Simulation summary

[SevenNet-0 (machine-learned potential)] HfNb2Si2C5 in P3m1: incompressibility = 205 GPa
[LAK] Y3AlN in Pm-3m, on the lattice of Sc3AlN: electronic density of states near the Fermi level (within about 0.2 eV) = 0.298 states/eV per atom
[PBEsol] Ba2Al7Si in P-4m2: calculated bandgap = 0.00 eV
[r2SCAN] Cd3Hg2S5 in R3m, -3% uniaxial strain along [0001]: ΔE vs. the undeformed cell = 4.541 meV/atom, uniaxial stress (tension positive) = -1.839 GPa
[PBEsol] NiAgSn8 in C222 (remark: without LO-TO splitting): highest phonon wavenumber at q = 0 (without LO–TO splitting) = 176 cm⁻¹
[vdW-DF3-opt2] NbV2 in Fd-3m: cell volume per atom = 14.9 Å³/atom
[HSE06] In2Al5As7 in R3m, constrained to the In2Al5P7 lattice: calculated minimum direct energy gap = 2.389 eV
[PBEsol] Cs2RbGaF6 in C2/m: one-third of the trace of the high-frequency dielectric tensor = 2.337, direction-averaged n(0) = 1.529